{"compound": "BeZnS2", "space_group": "P-4m2", "system": "+3% uniaxial strain along [001], other dimensions held", "method": "r²SCAN", "average nearest-neighbor distance [Å]": 2.206, "shortest center-to-vertex distance in the Be coordination polyhedron [Å]": 2.164, "maximum first-shell bond length around beryllium [Å]": 2.164}
{"compound": "BaAuCd3", "space_group": "I4mm", "method": "PET-OMat-S (machine-learned potential)", "incompressibility [GPa]": 43}
{"compound": "Sc2NiAg", "space_group": "Fm-3m, No. 225", "method": "LDA", "mean atomic volume [A^3/atom]": 16.7}
{"compound": "Mg5Y", "space_group": "Cmmm, No. 65", "system": "+3.6% shear strain between [001] and [100]", "method": "HSE12s", "calculated band gap [eV]": 0.00}